First-principles data

a free-standing (101) film of 6 cation layers cut from tetragonal (P42/nmc) Hf0.5Zr0.5O2 (indexed on a 3.6 × 3.6 × 5.2 Å cell, Hf and Zr in alternate planes, with 2 H2O taken up on each face, doped with 1 Sr for Hf and 1 O vacancy per 45 Å² cell, dopants in the outermost cation layer at the face with the higher vacuum level before doping) was studied in one-shot HSE06 on r2SCAN+rVV10 orbitals and geometries (remark: the same calculation in r2SCAN+rVV10 missed its lab check), where its energy of segregation from the centre of the film (negative if favourable) equals -1.317 eV per Sr.